DFT results

formula & theory & smallest bond length between N of the adsorbate and Cu of the surface [angstrom] & d$_{max}$(C-C) within the adsorbate [angstrom] & longest carbon-nitrogen bond length in the adsorbate [angstrom] & adsorbate C–O bond length [angstrom] & adsorbate O–Si bond length [angstrom] & longest silicon-carbon bond length in the adsorbate [angstrom] \\
\hline
Si(CH3)3(OCH(CH2N(CH3)2)(CH3)) adsorbed on Cu(111) & rev-vdW-DF2 & 2.26 & 1.54 & 1.49 & 1.42 & 1.67 & 1.88 \\